First-principles data

CsY2Hf3N6 [P-3m1, No. 164] was studied in r2SCAN, for its lowest face, where its work function equals 2.03 eV.